[PBE0-D3(BJ)/SMD//B3LYP-D4] aqueous Si(OH)2F-H + F⁻ reaction (Si–H scission), 3 additional explicit water molecules, 1 M etchant, associative mechanism (remark: this method missed its lab check): Gibbs energy of the reactant complex relative to the separated reactants (25 °C) = 4.8 kJ/mol, Gibbs energy of the first transition state relative to the separated reactants (Si-F forms, 25 °C) = 20.1 kJ/mol, Gibbs energy of the first intermediate relative to the separated reactants (adduct, 25 °C) = 3.3 kJ/mol, Gibbs energy of the second transition state relative to the separated reactants (Si-H breaks, 25 °C) = 68.0 kJ/mol, Gibbs energy of the second intermediate relative to the separated reactants (with the bond broken and a new group on the center, 25 °C) = 51.6 kJ/mol, Gibbs energy of the third transition state relative to the separated reactants (2 H transfers, 25 °C) = 51.1 kJ/mol
[PBE0-D3(BJ)] gas-phase reaction Ir(thd)(C2H4)2 → Ir(C2H4)2 + thd, thd: 2,2,6,6-tetramethyl-3,5-heptanedionato: Ir-O distance to the leaving ligand in the reactant = 2.026 Å, total Wiberg-Mayer bond order to the leaving ligand = 0.75, Bader charge on the leaving ligand in the reactant = -0.59 e, electronic dissociation energy to unrelaxed fragments = 572 kJ/mol
[r2SCAN+rVV10] a-Si3N4 with 4.3 NH2 sites/nm² and 4.3 NH sites/nm², band of the Si-N stretch of NH bonded to two Si (mixed with the rock of NH2 bonded to Si; bend of NH bonded to two Si; one mode per cell), 1.2 nm² per periodic cell (remark: one small patch, and a learned potential made the glass): mean length of the stretching bonds = 1.710 Å, Cartesian force constant between the bond's two atoms (along the bond) = 21.1 eV/Å²
[HISS] N vacancy near the interface of Si3N4 deposited on the polar faces of Al0.25Ga0.75N, 1.8 Å deep in a-Si3N4 on N-face Al0.25Ga0.75N (000-1), interface 2, 3 Si neighbours (remark: one site in one model; a metastable level in HSE06; the carrier is trapped on other atoms nearby; the same calculation in HSE06 missed its lab check): transition level above valence band of Al0.25Ga0.75N (+1/0) = 3.39 eV, transition level above valence band of Al0.25Ga0.75N (0/-1) = 2.20 eV
[rev-vdW-DF2//r2SCAN+rVV10] a-Al2O3 with an OH site density of 7.2 sites/nm², reaction [C4H10O3P]* + Mo(PhEt)2 → [C4H10O3P]Mo(PhEt)* + PhEt (Mo(PhEt)2 = bis(ethylbenzene)molybdenum) at a full inhibitor layer of butylphosphonic acid (bound by BuPO3H2 + OH* → PC4H10O3* + H2O; 5.4 per nm²), less one molecule per cell,, in-plane cell area 1.11 nm² (remark: not checked against measurements; from a constrained structure, not a true saddle; one patch of a glass that a learned potential made; the products lie above the transition state; the reference layer relaxed to a lower form; the slab has a lower form): transition-state energy (relative to the separated reactants) = 1.90 eV
[DFT-r2SCAN] 3C-SiC, gold interstitial, in the q = +1 charge state: distance from Au to C (the 2 nearest C) = 2.05 Å, stretching force constant between Au and C (the 2 nearest C) = 13.8 eV/Å², distance from Au to Si (the nearest Si) = 2.25 Å, stretching force constant between Au and Si (the nearest Si) = 12.2 eV/Å², distance from Au to C (the 3rd to 4th nearest C) = 2.43 Å, stretching force constant between Au and C (the 3rd to 4th nearest C) = 2.5 eV/Å²
[r2SCAN+rVV10 with HSE06 band edges] alpha-As2Te3 (C2/m), interstitial Si, with the pure elements as reservoirs (remark: a lower state may be missing; not checked against measurements): formation energy with Fermi level in mid gap = 0.79 eV, most stable charge with Fermi level in mid gap = 2 e
[HSE06 on r2SCAN geometries] amorphous InGaZnO4 of low density (5.24 g/cm³), Ga atom (bonded to 4 O at 1.82 to 1.87 Å) (the 3rd highest in coupling of 3 such), defect-free, quenched sample 4 (remark: such values missed their lab check; a learned potential made the glass): quadrupole coupling C_Q of ⁷¹Ga = 13.4 MHz
[RPBE-D3//r2SCAN+rVV10] HCOOH adsorbate on a bare β-Ga2O3(010) slab, coverage 0.73 per nm², reacted: split into CHO2 (on Ga) and H (on O), 1 O-H bond opened (remark: the surface is metastable, as it has a lower form; other products may be lower): reactive adsorption energy from the gas (negative if exothermic) = -2.57 eV
[r2SCAN+rVV10] bare W(110), methoxo(methyl)bis(methylcyclopentadienyl)hafnium adsorbed on a full inhibitor layer of butanal (bound by butanal → C4H7O* + ½ H2; 4.0 per nm²), less one molecule per cell,, 1.48 nm² cell (remark: not checked against measurements): molecular adsorption energy (negative if bound) = -1.12 eV
[HSE06//r2SCAN+rVV10] free monolayer of MoSe2 (remark: a thin slab's edges, which may be those of its other face): valence band maximum relative to the vacuum level = -5.73 eV, conduction band minimum relative to the vacuum level = -3.82 eV
[DFT-r2SCAN] S substituting for W at the coincidence interface of tetragonal WSi2(110) with Si-terminated 3C-SiC(111), one solute atom per 0.71 nm², matched at 4:9 surface cells, rotated by 0.2°, SiC strained by -1.7% and -2.5% (remark: this method missed its lab check; an idealized interface, with no sites tried inside the SiC; includes a transfer of charge that parted faces wouldn't have): Rice-Wang change in the work of separation per solute atom (negative if embrittling) (solute on the SiC fracture surface) = -2.88 eV, change in the work of separation per area (solute on the SiC fracture surface) = -0.65 J/m²
[ωB97M-V//ωB97X-D3(BJ)] gas-phase dissociation SiI(NMe2) → Si(NMe2) + I (remark: not checked against measurements): bond dissociation energy at 0 K = 3.01 eV
[PBE0-D3(BJ)/SMD//B3LYP-D4] OH⁻ attack on a SiHF2-GeH3 cluster representing SiGe with Si–Ge bond rupture in aqueous medium, 3 additional explicit water molecules, 1 M etchant, associative mechanism (remark: this method missed its lab check; the change with temperature is unreliable; rough, as its top isn't a saddle; ωB97M-V's barriers for Ge and SiGe are far above those from measured etch rates): log10 of the Eyring rate per bond in s⁻¹ (80 °C, 1 mol/L of etchant) = 5.1
[transition-state theory on rev-vdW-DF2//r2SCAN+rVV10] a-Ta2O5 with an OH site density of 4.7 sites/nm², reaction [C6H6N]* + HfCl4 → Cl* + [C6H6N]HfCl3 at a full inhibitor layer of aniline (bound by aniline + OH* → C6H6N* + H2O; 3.9 per nm²), less one molecule per cell,, 1.27 nm² supercell, gas pressure 10 Pa (remark: not checked against measurements; in the adsorbed product the ligand only bridges to the surface; no saddle was found; one patch of a glass that a learned potential made; the product can fall back, so it assumes a further step that takes 1 s; the products lie above the transition state; the slab has a lower form; with estimated vibrations): log10 of the net rate per site in s⁻¹, ignoring competing reactions (150 °C) = -2.3, log10 of the net rate per site in s⁻¹, ignoring competing reactions (250 °C) = -0.8, log10 of the net rate per site in s⁻¹, ignoring competing reactions (350 °C) = 0.1
[harmonic transition-state theory on optB88-vdW//rev-vdW-DF2] CH3N(CH2)CH2 + O → CH3N(CH)CH2 + OH reaction with all species adsorbed on Mo(110) (remark: the same calculation in rev-vdW-DF2 missed its lab check on barriers): log10 of the forward rate constant in s⁻¹ (200 °C, per site at unit coverages) = -1.0, log10 of the forward rate constant in s⁻¹ (300 °C, per site at unit coverages) = 1.4, log10 of the forward rate constant in s⁻¹ (400 °C, per site at unit coverages) = 3.1, log10 of the backward rate constant in s⁻¹ (300 °C, per site at unit coverages) = 7.8